Simulation summary

C8H13NO3S (P21)
functional: r2SCAN+rVV10 shifted to the HSE06 gap
direct absorption onset at α = 1 μm⁻¹: 6.85 eV
calculated absorption threshold measured from the band-gap energy: 0.32 eV
direct absorption onset at α = 10 μm⁻¹: 8.45 eV
α_dir(589 nm): 0.00 per μm
photovoltaic efficiency limit of a 0.5 μm film from direct optical transitions: 0.0 %

Gd3Au3Sb4 (I-43d)
functional: r2SCAN+rVV10
dE_g/dP: -3.5 meV/GPa
calculated hydrostatic deformation potential of the gap (dE_g/dlnV): 0.31 eV
calculated slope of the minimum direct gap vs. ln(V/V0): -1.38 eV
slope of ln(magnetic moment) vs. ln(volume): 0.02
bulk modulus −V(∂P/∂V): 89.0 GPa

ScAg3Zn2 (P63/mmc)
functional: DFT-r2SCAN
ε″ (interband, 0.5 eV): 86
ε″ (interband, 0.75 eV): 59
ε″ (interband, 1 eV): 34
ε″ (interband, 1.25 eV): 21
ε″ (interband, 1.5 eV): 15
ε″ (interband, 2 eV): 9.0

Cu3Ag2Au2 (C2/m)
functional: DFT-r2SCAN
elastic tensor component C46: -1.2 GPa